At the GGA-PBEsol level, a platinum atom occupying a copper lattice site in CaCu2Si [P63/mmc, #194] (1 in 16) shows a ΔE_sub of -1.09 eV.